DFT results

PBEsol run on Zn2Pt3Mg3 [P6_3/mcm, no. 193], mercury substitutional on zinc, 1/8 substitution finished: density of states within about 0.4 eV of the Fermi energy = 0.353 states/eV per atom
rev-vdW-DF2 run on SnZrS4 [Pmn2_1, no. 31], sheet, 2 ML finished: electron affinity = 6.48 eV
PBEsol run on BaSr3Sb4O14 [Amm2] (remark: doubtful: the cell and its end members may not have kept one structure) finished: ΔE_mix vs. Cmcm Sr2Sb2O7 and Cmcm Ba2Sb2O7 = 4.923 meV atom⁻¹
MACE-MPA-0 (machine-learned potential) run on Mo3TiTe8 [Cm, no. 8], neutral molybdenum antisite on the tellurium site (site 1 of 4), 24-site supercell, all Δμ = 0 relative to the elemental phases (remark: doubtful: it includes the strain energy of another functional's geometry) finished: ΔE_f = 3.44 eV
r2SCAN run on TaW3 [P4/mmm], Mo substituting for W (next to 8 W), 1 in 24 finished: density of states within about 0.4 eV of the Fermi energy = 0.383 states/eV per atom
r²SCAN+rVV10 run on ZnNiCoTi [F-43m, no. 216], (110) surface plane, 8.1 Å thick finished: specific surface energy = 2.37 J/m²
LDA run on BeSiP2 [I-42d], Cu substituting for Be, 1 in 16 finished: calculated largest gap near E_F = 0.947 eV, calculated E_gap (HOMO-LUMO) = 0.000 eV
r2SCAN run on TiBaO3 [C222_1, no. 20], lutetium substitutional on barium (site 1 of 2), 1/6 substitution finished: unit-cell parameter a = 5.733 Å, lattice parameter b = 9.886 Å, lattice constant c = 13.90 Å, atomic volume change ΔΩ/Ω_0 = -1.399 %
r²SCAN+SOC run on PtTi3Se6 [R-3, no. 148], neutral platinum antisite on the selenium site, 30-site supercell, all Δμ = 0 relative to the elemental phases (remark: doubtful: it includes the strain energy of another functional's geometry) finished: ΔE_f = 1.62 eV
BLYP run on SrLi2AsH [Cmcm, no. 63], neutral lithium interstitial, 40-site supercell, all Δμ = 0 relative to the elemental phases (remark: doubtful: it includes the strain energy of another functional's geometry) finished: ΔE_f = 1.96 eV
HSE06 run on Nb6ON5 [I4/mmm, no. 139] (remark: doubtful: it includes the strain energy of another functional's geometry) finished: formation energy = -0.94 eV atom⁻¹
optB88-vdW run on NbPtAu [Cmcm], (001) surface, 11.6 Å film finished: calculated VBM–CBM gap = 0.00 eV
HSE06 run on Zn3CdS3Se [Cm, no. 8], (010) surface plane, 9.8 Å thick finished: avg. NN distance r_NN = 2.345 Å, film thickness (nucleus to nucleus) = 8.332 Å, smallest interatomic separation = 2.253 Å
PET-OMAD-S (machine-learned potential) run on Ga4Zr8B3C [R-3m, no. 166] finished: volume = 17.1 Å³/atom
HSE06 run on HfCrN [P4/nmm] finished: density of states within about 0.2 eV of the Fermi energy = 0.386 states/eV per atom
r2SCAN run on Ag2Pt9Ni3Ir2 [I4/mmm, no. 139] (remark: doubtful) finished: volume = 14.6 Å³/atom
PBEsol run on V, (0001) film, ~11 Å thick, outermost V replaced by Mn finished: calculated VBM–CBM gap = 0.00 eV
revTPSS run on SiAsS [P-1, no. 2] finished: hole effective mass (harmonic mean over directions) = 1.219 mₑ
r²SCAN+rVV10+SOC run on SrMg4Zn [Pmma] finished: density of states within about 0.4 eV of the Fermi energy = 0.445 states/eV per atom
HSE03 run on Sn3Lu5O [Fmmm, no. 69], nitrogen substitutional on oxygen, 1/4 substitution finished: density of states within about 0.4 eV of the Fermi energy = 0.467 states/eV per atom
r2SCAN run on zinkosite (ZnSO4), arsenic substitutional on oxygen (site 2 of 3), 6.25% As-doped finished: unit-cell parameter a = 8.909 Å, lattice parameter b = 7.182 Å, lattice constant c = 4.716 Å, mean distance between the dopant and the closest atom = 2.223 Å, atomic volume change ΔΩ/Ω_0 = 10.52 %
HISS run on Hf3Se4 [C2/m, no. 12], (110) surface plane, 13.7 Å thick finished: calculated VBM–CBM gap = 0.00 eV
r2SCAN run on SnCa2O4 [Pbam, no. 55], boron substitutional on tin, 1/4 substitution finished: total magnetization of the cell = 1 Bohr magnetons, largest single-site spin moment (m_max) = 0.500 Bohr magnetons
r2SCAN run on MoNaCl6 [R-3, no. 148], neutral sodium antisite on the molybdenum site, 32-atom host supercell finished: mean radial shift ⟨Δr⟩ of the defect's first neighbours (negative if inward) = 0.422 Å, largest displacement magnitude among host-lattice atoms = 0.425 Å
r2SCAN run on MgScZrIr [F-43m], (110) surface, 18.8 Å film (remark: doubtful: the cells may differ in a second way, such as a distortion that only some of them made, so their differences needn't come from the stated change) finished: work function Φ = 3.08 eV
PBEsol run on Sn3WS5Se3 [Cm, no. 8], neutral selenium vacancy defect (site 2 of 3), 24-atom host supercell finished: density of states within about 0.4 eV of the Fermi energy = 0.114 states/eV per atom
r2SCAN run on Al3CoNb2 [P6_3/mmc, no. 194] finished: density of states within about 0.4 eV of the Fermi energy = 0.657 states/eV per atom
PBEsol run on GaFeCsF6 [P312, no. 149], neutral gallium interstitial, 27-atom host supercell finished: total magnetization of the cell = 11 Bohr magnetons, largest single-site spin moment (m_max) = 3.429 Bohr magnetons
HSE06 run on FrK2CrO4 [I-42m] finished: calculated E_gap (HOMO-LUMO) = 2.194 eV, largest single-site spin moment (m_max) = 0.957 Bohr magnetons
r²SCAN+SOC run on LaCu2BiO2Se2 [P4mm], In substituting for Bi, 1 in 4 (remark: doubtful: it includes the strain energy of another functional's geometry) finished: ΔE_sub = -0.35 eV
PBEsol run on PtK4P2 [R-3m, no. 166], neutral phosphorus vacancy defect, 28-atom host supercell finished: density of states within about 0.4 eV of the Fermi energy = 0.713 states/eV per atom
HSE12s run on TaNb3Ru4 [P4/mmm], (110) surface, 10.7 Å film finished: calculated VBM–CBM gap = 0.00 eV